Simulation summary

Q: What does LDA give for Ba4Ca5Se3Te6 (C2)?
A: The formation energy per atom is -1.81 eV atom⁻¹.

Task: estimate the r2SCAN+D3(BJ) result for intermetallic Ca<sub>2</sub>AgCu<sub>2</sub> (C2/c, No. 15).
Answer: formation energy per atom -0.13 eV atom⁻¹

Task: estimate the PBEsol result for intermetallic Sr<sub>2</sub>MgAu (P4/mmm, No. 123).
Answer: formation energy per atom -0.37 eV atom⁻¹

Task: estimate the MS-PBEl result for Hf3N2 (R-3c) (remark: doubtful: it includes the strain energy of another functional's geometry).
Answer: formation energy per atom -1.38 eV atom⁻¹

Q: What does HSE06 give for VCrIrSi (F-43m) (remark: doubtful: it includes the strain energy of another functional's geometry)?
A: The formation energy per atom is -0.45 eV atom⁻¹.

Q: What does PBEsol+D3 give for Ca2AlSi (Amm2) (remark: doubtful: it includes the strain energy of another functional's geometry)?
A: The formation energy per atom is -0.44 eV atom⁻¹.

Q: What does r2SCAN+rVV10 give for Pb<sub>7</sub>MgSe<sub>4</sub>S<sub>4</sub> (Cm, No. 8) (remark: doubtful: it includes the strain energy of another functional's geometry)?
A: The formation energy per atom is -0.80 eV atom⁻¹.

Task: estimate the r2SCAN result for Pt<sub>2</sub>Cd<sub>2</sub>SiGe (Pmc2<sub>1</sub>, No. 26).
Answer: formation energy per atom -0.36 eV atom⁻¹

Q: What does PET-OMat-S+D3(BJ) (machine-learned potential) give for Cs2GeI4 (I4/mmm)?
A: The formation energy per atom is -1.32 eV atom⁻¹.

Q: What does SCAN+rVV10 give for intermetallic Ni<sub>3</sub>Al (Pmmn, No. 59) (remark: doubtful: it includes the strain energy of another functional's geometry)?
A: The formation energy per atom is -0.43 eV atom⁻¹.
As measured, Ni3Al (L1_2, Pm-3m) has a formation enthalpy of -36.6 kcal/mol, or -0.397 eV/atom.

Task: estimate the PET-MAD-S 1.6 (machine-learned potential) result for intermetallic TiAu<sub>2</sub>Zn<sub>2</sub> (Cmcm, No. 63).
Answer: formation energy per atom -0.29 eV atom⁻¹

Task: estimate the rev-vdW-DF2 result for V<sub>3</sub>Te<sub>4</sub>Se<sub>2</sub> (Cm, No. 8).
Answer: formation energy per atom -0.45 eV atom⁻¹

Task: estimate the HSE06 result for intermetallic SrMg<sub>4</sub> (I4/m, No. 87) (remark: doubtful: it includes the strain energy of another functional's geometry).
Answer: formation energy per atom 0.00 eV atom⁻¹

Task: estimate the MS-PBEl result for In<sub>4</sub>B<sub>4</sub>P<sub>2</sub>Sb<sub>3</sub>As<sub>3</sub> (Fmm2, No. 42) (remark: doubtful: it includes the strain energy of another functional's geometry).
Answer: formation energy per atom 0.19 eV atom⁻¹

Task: estimate the PBEsol+D3 result for BaSb<sub>2</sub>O<sub>4</sub> (C2/m, No. 12) (remark: doubtful: it includes the strain energy of another functional's geometry).
Answer: formation energy per atom -1.88 eV atom⁻¹

Task: estimate the SevenNet-0 (machine-learned potential) result for a 2D form of lead zinc oxide PbZnO<sub>2</sub> (P4mm, No. 99) (1 layer) (remark: doubtful: it includes the strain energy of another functional's geometry).
Answer: formation energy per atom -1.11 eV atom⁻¹